According to HSE06, monoclinic BePO2N (Cc) has a cell volume per atom of 10.2 Å3/atom.
According to r2SCAN, triclinic Cs14Cu11O13 (P1) has a ΔE_f of -1.06 eV per atom.
According to r²SCAN with spin-orbit coupling, self-consistent, trigonal CaMgMnBi2 (P-3m1) has a MCA constant K from self-consistent r2SCAN calculations of -1.42 MJ/m³ and a magnetocrystalline anisotropy energy (MAE) per magnetic atom from self-consistent r²SCAN calculations of -1.298 meV.
According to PBE, Rb3LuBr6 (P21/c) has a ΔE_f of -1.84 eV per atom.
At the DD-r²SCANH with spin-orbit coupling level, rhombohedral rubidium chlorate (R3m) shows a computed electronic band gap of 9.26 eV.
At the r2SCAN level, trigonal NaLi2ScBi2 (P-3m1) shows a crystal density of 6.10 g/cc, an energy above the lowest-energy combination of other phases of 30 meV per atom, a cohesion energy of 2.79 eV per atom and a Fermi-level density of states of 0.09 per eV per atom.
At the r2SCAN level, monoclinic Co3FeO4(OH)4 (Cm) shows a crystal density of 5.24 g/cc, an energy above the lowest-energy combination of other phases of 32 meV per atom and a cohesion energy of 4.44 eV per atom.
According to r2SCAN, TiTa3C4 (I4/mmm) has a total magnetic moment per atom of 0.00 μ_B/atom.
At the r2SCAN level, orthorhombic LuFeCo (Cmcm) shows a highest magnetic moment on any atom of 2.69 μB, a μ_0M_s of 0.86 T, a magnitude of the spin polarization at the Fermi level of 30 % and an energy gain of the FM state over the most stable alternative spin configuration of 128 meV per magnetic atom.
At the PBE level, rhombohedral Cu7S8 (R-3m) shows a ΔE_f of -0.17 eV per atom.
According to r2SCAN, orthorhombic SrLaNiO4 (Cmmm) has a ΔE_f of -2.66 eV per atom.
At the HSE06 level, IrSbTe (Pca21) shows a computed electronic band gap of 1.07 eV.
According to r2SCAN, orthorhombic VMo2Si6 (C222) has a ΔE_f of -0.45 eV per atom.
At the HSE06 level, hexagonal Li2CaSi (P63/mmc) shows a computed electronic band gap of 0.42 eV.
According to r²SCAN+rVV10, tetragonal K2TaBr6 (I4/mmm) has a total magnetic moment per atom of 0.00 μ_B/atom.
According to DD-r²SCANH with spin-orbit coupling, orthorhombic Li2CuVO4 (Pmn21) has a DD-r2SCANH minimum direct gap minus fundamental gap of 0.10 eV.
At the r2SCAN level, cubic Ca4Ni7In6 (Im-3m) shows a ΔE_f of -0.18 eV per atom.
According to r²SCAN+rVV10, orthorhombic MnSnO2(OH)2 (Fdd2) has a highest magnetic moment on any atom of 4.20 μB, a μ_0M_s of 0.00 T and an energy gain of the FM state over the most stable alternative spin configuration of -22 meV per magnetic atom.
At the PBE level, KMnS2 (I-42d) shows a total magnetic moment per atom of 0.00 μ_B/atom.
At the r²SCAN+rVV10 level, hexagonal CsZrBr3 (P-6m2) shows a computed minimum vertical gap between the valence and conduction bands of 0.49 eV.
According to r2SCAN, tetragonal V2OTe2 (I4/mmm) has a cell volume per atom of 22.6 Å3/atom.
According to r2SCAN, monoclinic Na3ScZrSe5 (Cm) (gap: HSE06, wavelength: 589, thickness: 500) has a computed Kane energy E_P of the lowest direct interband transition of 0.13 eV.
At the r²SCAN+rVV10 level, orthorhombic CsCuThSe3 (Cmcm) shows a ΔE_f of -1.56 eV per atom.
According to r2SCAN, Hg2Pd3VSe6 (P-3m1) has a highest magnetic moment on any atom of 1.70 μB, a μ_0M_s of 0.00 T, a magnitude of the spin polarization at the Fermi level of 0.0 % and an energy gain of the FM state over the most stable alternative spin configuration of -8 meV per magnetic atom.
According to r2SCAN, monoclinic Y3Si2O6Cl5 (C2/m) has a total magnetic moment per atom of 0.00 μ_B/atom.
According to r²SCAN+U with independent particles and HSE06's gap, at 589 nm, tetragonal TlCrF3 (I4/mcm) (gap: HSE06, wavelength: 589, thickness: 500) has an index of refraction at λ = 589 nm (if hν is below the direct bandgap) of 1.95 and a refractive-index anisotropy Δn at 589 nm (when below the direct energy gap) of 0.117.
At the r2SCAN level, tetragonal Zr2VGe3Sb3 (P4/nmm) shows a crystal density of 7.56 g/cc, an energy above the lowest-energy combination of other phases of 41 meV per atom, a cohesion energy of 4.40 eV per atom and a Fermi-level density of states of 0.29 per eV per atom.
According to PBE, monoclinic rubidium metaphosphate (P21) has a computed electronic band gap of 4.83 eV.
At the HSE06 level, CsOH (Cmc21) shows a computed electronic band gap of 5.55 eV.
According to r2SCAN, rhombohedral Cs2LiAlF6 (R-3m) has a ΔE_f of -3.43 eV per atom.
According to r2SCAN, cubic PtSbAs (P213) has a computed minimum vertical gap between the valence and conduction bands of 0.63 eV.
At the r2SCAN level, rhombohedral K2BiRuO6 (R-3) shows a highest magnetic moment on any atom of 1.38 μB, a μ_0M_s of 0.00 T and an energy gain of the FM state over the most stable alternative spin configuration of -240.2 meV per magnetic atom.